{"formula": "pair of bare Ru(0001) and, as its reference, amorphous HfO₂ with 6.7 OH/nm²", "case": "initial uptake of tetrakis(dimethylamido)hafnium after the inhibitor methoxytrimethylsilane (100 Pa; a layer with a one-molecule gap in each cell wherever it stays), p_precursor = 10 Pa", "xc": "transition-state theory on r²SCAN+rVV10 (no better than guessing on published processes)", "remark": "this method missed its lab check on sticking probabilities; first steps on ideal surfaces, not a film's selectivity; one patch of a glass that a learned potential made; this approach missed its lab check on selectivity; uptake on HfO2 is rough; uptake on Ru(0001) is rough", "log10 of the uptake rate on Ru(0001) over that on HfO2 (150 °C)": 0.0, "log10 of the uptake rate on Ru(0001) over that on HfO2 (250 °C)": 0.0}